Simulation summary

Calculations on Sn substituting for Al (next to 6 Al, 3 Ta and 3 Zr) in Zr3Ta3Al2C4 (P3m1) (1 in 6) with HSE yield a density of states N(E) averaged over approximately E_F ± 0.4 eV of 0.259 states/eV per atom.
Calculations on Sb_Bi (6-fold site) in pilsenite (Bi4Te3) (doped with 6.25% antimony) with r²SCAN yield a lattice parameter a of 4.460 angstrom, a c lattice constant of 43.62 angstrom, a mean dopant-site bond length (CN = 6) of 3.138 angstrom and a relative change in volume per atom of -0.462 %.
With HSE, we obtain for As_Sc in wolframite-type scandium niobate (P2/c) (site fraction 1/4) a lattice parameter a of 4.838 angstrom, a lattice constant b of 5.684 angstrom, a c lattice constant of 5.155 angstrom, a mean dopant-site bond length (CN = 6) of 2.176 angstrom and a relative change in volume per atom of 2.143 %.
Calculations on Cu6PtNiCo2 (Pm) with EAM (force field) yield an aggregate shear-wave velocity V_S of 2.336 km/s and a Debye characteristic temperature from elastic data of 344.2 K.